DFT results

compound	space group	lab value	theory	remark	formation energy [eV per atom]
LaPdNiZn	R3m	-	MS2	doubtful: it includes the strain energy of another functional's geometry	-0.48
ordered Zn0.75Cd0.25S	P-43m	-	PET-OMat-S (machine-learned potential)	-	-0.76
MgHfRuPt	F-43m	-	LDA	-	-0.76
ordered Cd0.2Hg0.2Zn0.6Te	R3m	-	r2SCAN-L	doubtful: it includes the strain energy of another functional's geometry	-0.43
YAlSi	I41md	-	PBEsol	-	-0.66
Cs2TlInTe2	Pm	-	LDA	-	-0.64
rubidium aluminium molybdate	P-3m1	-	PBEsol	-	-2.30
corundum-type vanadium trioxide	R-3c	formation enthalpy = -1218.8 kJ/mol (hexagonal, 298 K)	PBEsol	doubtful	-2.37
TiSi3C4	P3m1	-	TM	-	-0.21
In2AlAs2P	Cm	-	PET-OMat-S (machine-learned potential)	-	-0.32
Ba2Cu2In	Immm	-	PBEsol+D3(BJ)	doubtful: it includes the strain energy of another functional's geometry	-0.12
AgCu2AsTe4	Pmn21	-	PBEsol	-	0.03
tungsten(VI) sulfide	Pmma	-	r2SCAN	-	-0.20
IrPdO2	R-3m	-	r2SCAN	-	-0.50
BaZrRhAl	F-43m	-	HSE06	-	0.01
La2PdPt	Amm2	-	mBEEF	doubtful: it includes the strain energy of another functional's geometry	-1.10
AgSbSe	Pmn21	-	r2SCAN	-	-0.06
Bi4AsPSe3S	Cm	-	SOGGA11	-	-0.12
Ni5AuAg2	Fmm2	-	AM05	doubtful: it includes the strain energy of another functional's geometry	0.20
TiWInC	P-6m2	-	PET-OMAD-S (machine-learned potential)	-	-0.39
NaInSTe	Cc	-	r2SCAN	-	-0.91
LiTiPdIn	F-43m	-	PET-OMAD-S (machine-learned potential)	-	-0.48
ordered In0.8Ga0.2N	I-4	-	r2SCAN	doubtful: two programs disagree under PBEsol	-0.18
SrPdAs	P63/mmc	-	MS-B86bl	-	-0.98